Simulation summary

tetragonal SrTiO3(001) (SrO termination), clean at the outset, carrying 7.4 adsorbed HCl per nm², in-plane supercell area: 1.21 nm2 by r²SCAN+rVV10 (remark: a rebuilt layer, which a real surface needn't reach) => mean net atomic charge (Bader) before modification, surface Sr that gains 2 added Cl neighbours 1.61 e, post-modification mean Bader charge of surface Sr bound to 2 added Cl 1.63 e, mean interatomic distance, prior to modification, along the Sr–O back bonds that stay intact, for surface Sr binding 2 added Cl 2.668 Å, average backbond length to O after the modification for surface Sr bound to 2 of the added Cl (intact backbonds only) 2.663 Å
Cd-substituted SiGe (F-43m, 3.12% Cd occupancy on the Ge site, 7.3×10²⁰ cm⁻³), ordered alloy supercell, periodic charge-neutral doping, pristine r2SCAN lattice constants, SOC not included by HSE06 on r²SCAN geometries (remark: not checked against measurements; its carriers are neither clearly free nor bound; the valence band edge is ill-defined) => change in energy with doping of the lowest level split from the top of the valence band, for minority spin -0.458 eV, minority-spin spectral weight of the lowest VBM sublevel 39 %, shift due to doping of the second-lowest minority-spin level arising from the splitting of the valence band maximum (VBM) 0.578 eV, spectral weight of the second-lowest-energy component of the split valence band maximum in the minority-spin channel 59 %
bare Cu(111), Cl atom (in BCl2; bonded to B, and to Cu of the surface) of the adsorbed product of the step BCl3 → BCl2* + Cl*, coverage 1.14 per nm² by RPBE ΔSCF on r²SCAN+rVV10 geometries (remark: not checked against measurements; the product may have lower forms) => Cl 2p3/2 binding energy shift relative to Cl bonded to B in gas-phase BCl3 (work function of the adsorbate-free surface added) -3.06 eV
Ca/W co-substituted Pca2₁ HfO2 (Ca on 3.12% of cation sites, W on 3.12% of cation sites), zero external stress, single Hf30CaWO64 SQS cell, concerted ferroelectric switching via tetragonal geometry by r²SCAN+rVV10 (remark: this method missed its lab check; probably an upper bound; real films switch at far lower fields) => Ec (intrinsic, max. path slope, forward) 15.5 MV/cm, backward intrinsic coercive field (maximum-slope estimate from the switching path) 14.0 MV/cm